Computed values

| formula | symmetry | case | theory | result |
|---|---|---|---|---|
| NbSi2C3 | Imm2 | (100) surface, 9.4 Å thick | hybrid DFT (HSE06) | density of states within about 0.2 eV of the Fermi energy 0.214 states/eV per atom |
| TiMo3S7Se | Pm | As substituting for S (site 6 of 7), 1 in 28 | rVV10 | substitution energy 2.14 eV |
| ZnWO4 | - | (001) film, about 8 Å thick ({101} on the underlying tetragonal axes), with S for the outermost O | HSE12 | electron affinity (EA) 5.25 eV |
| ordered Hg0.5Zn0.5Se | I-42d | (110) surface, 10.4 Å thick | DFT (LDA) | calculated band gap 0.81 eV |